β-Ga2O3 (space group C2/m, #12), Si_Ga-Li_Ga associate, charge +1, at a 4-fold site of Ga, C1 symmetry, atom: the defect's Si, with 4 O as neighbours by DFT (r2SCAN) -> largest wavenumber from the one-atom partial Hessian (rest of the lattice frozen) 693 cm^-1, single-atom vibrational frequency along the axis of intermediate stiffness with all other atoms frozen 610 cm^-1, Einstein wavenumber along the softest principal axis (all other atoms fixed) 589 cm^-1